DFT (LDA) gives dyscrasite (Ag3Sb) in Pmm2 a density of states within about 0.2 eV of the Fermi energy of 0.274 states/eV per atom and a Fermi-surface average of v_F of 9.042 10⁵ m/s. DFT-r2SCAN predicts that the magnesium tin cadmium sulfide MgSn2CdS4 in Cmmm (at 8 GPa) has a density of states within about 0.2 eV of the Fermi energy of 0.136 states/eV per atom. DFT-PBEsol predicts that the Au-Cu-Bi compound Au3CuBi4 in P2/m (on the lattice of Au3CuSn4) has a density of states within about 0.2 eV of the Fermi energy of 0.372 states/eV per atom. DFT (LDA) predicts that Fe6GeSi in P4/mmm has a density of states within about 0.2 eV of the Fermi energy of 1.056 states/eV per atom, a spin polarization ratio near the Fermi energy of -52.80 % and a maximum local spin moment of 2.050 μ_B. DFT-PBEsol gives the titanium niobium molybdenum silicide TiNbMoSi6 in P2 (+2.4% biaxial strain in the (001) plane, other dimensions held) a density of states within about 0.2 eV of the Fermi energy of 0.343 states/eV per atom, a strain energy E_s of 22.51 meV/atom and an average of the two in-plane principal stresses (tension taken as positive) of 10.52 GPa. DFT-PBE predicts that FeMnPtNi in P2/m (remark: not the ground state) has a density of states within about 0.2 eV of the Fermi energy of 1.351 states/eV per atom, a Fermi-surface average of v_F of 2.510 10⁵ m/s, a spin polarization ratio near the Fermi energy of -1.07 % and a maximum local spin moment of 2.517 μ_B. DFT-PBEsol gives MnP-type NiSi in Pnma (+1% uniaxial strain along [010]) a density of states within about 0.2 eV of the Fermi energy of 0.241 states/eV per atom, a strain energy E_s of 0.508 meV/atom and a σ (uniaxial, tension positive) of 0.892 GPa. DFT (LDA) predicts that Ti6GaBSb in P-6 (at 16 GPa) has a density of states within about 0.2 eV of the Fermi energy of 0.628 states/eV per atom. DFT (LDA) predicts that SrCa6Pb in P4/mmm (remark: doubtful: the k-mesh, or the interpolation on it, may be too coarse) has a density of states within about 0.2 eV of the Fermi energy of 0.837 states/eV per atom. DFT-PBEsol gives Pd6TlBBi in P-6 a density of states within about 0.2 eV of the Fermi energy of 0.352 states/eV per atom. DFT-PBEsol gives cobalt monoaluminide in P213 (-0.5% uniaxial strain along [001]) a density of states within about 0.2 eV of the Fermi energy of 0.772 states/eV per atom, a strain energy E_s of 0.246 meV/atom and a σ (uniaxial, tension positive) of -1.299 GPa. DFT-PBEsol gives the aluminum molybdenum nitride AlMoN2 in P-3m1 a density of states within about 0.2 eV of the Fermi energy of 0.278 states/eV per atom and a Fermi-surface average of v_F of 6.556 10⁵ m/s.